DFT results

When Ti2Ru2NiAl in P3m1 is calculated with HSE06, the density of states within about 0.4 eV of the Fermi energy is 0.637 states/eV per atom.
When Zr substituting for Hf in Hf2TaRu in P4/mmm (1 in 16) is calculated with r2SCAN+SOC, the density of states within about 0.4 eV of the Fermi energy is 0.805 states/eV per atom.
When Ba<sub>2</sub>Nb<sub>13</sub>ZnO<sub>18</sub> (barium niobium zinc oxide) in Fmm2 is calculated with HSE06, the density of states within about 0.4 eV of the Fermi energy is 0.184 states/eV per atom.
We ran r2SCAN+rVV10 on Pt substituting for Fe in ScFeCo2Sb2 in Pmn21 (1 in 4) and found that its density of states within about 0.4 eV of the Fermi energy is 0.503 states/eV per atom, its spin polarization near E<sub>F</sub> is 22.26 %, its net spin magnetic moment per cell is 10.61 μ_B and its maximum spin magnetic moment on a single atom is 3.171 μ_B.
We ran HSE06 on a neutral S interstitial in HfZrCS in R3m (28-atom cell) and found that its density of states within about 0.4 eV of the Fermi energy is 0.164 states/eV per atom.
We ran r2SCAN on Pd-site Co (CoPd) in PdSn<sub>5</sub> intermetallic in Fmmm (1 in 4) and found that its density of states within about 0.4 eV of the Fermi energy is 0.474 states/eV per atom.
We ran r2SCAN on Cu-site Li (LiCu) in Ca<sub>2</sub>CuO<sub>3</sub> (dicalcium cuprate) in Immm (1 in 5) and found that its density of states within about 0.4 eV of the Fermi energy is 0.115 states/eV per atom.
We ran r2SCAN on a neutral Sr vacancy (VSr) (5-fold site) in SrRuO<sub>3</sub> (SRO) in C222<sub>1</sub> (40-atom cell) and found that its density of states within about 0.4 eV of the Fermi energy is 0.575 states/eV per atom.
We ran WC on TiZrLaBaN<sub>5</sub> in I4/mmm and found that its density of states within about 0.4 eV of the Fermi energy is 0.536 states/eV per atom.
When a neutral Au vacancy (VAu) (12-fold site) in Mg<sub>8</sub>Au<sub>3</sub>Bi<sub>2</sub> intermetallic in Cmmm (26-atom cell) is calculated with HSE06 (remark: doubtful), the density of states within about 0.4 eV of the Fermi energy is 0.261 states/eV per atom.
When Co<sub>3</sub>Si (cobalt silicide) in P6<sub>3</sub>/mmc is calculated with r2SCAN+rVV10, the density of states within about 0.4 eV of the Fermi energy is 1.042 states/eV per atom.
We ran r2SCAN on Zn-site Al (AlZn) (next to 8 Ca) in Ca<sub>6</sub>AuZn<sub>5</sub> intermetallic in C2/m (1 in 15) and found that its density of states within about 0.4 eV of the Fermi energy is 0.598 states/eV per atom.